At the RPBE level, a neutral N interstitial in L12 PdAu3 in Pm-3m (32-atom cell) shows a density of states N(E) averaged over approximately E_F ± 0.4 eV of 0.334 states/eV per atom.

According to rSCAN, TiSnS3Te in P3m1 (remark: doubtful) has a density of states N(E) averaged over approximately E_F ± 0.4 eV of 0.178 states/eV per atom.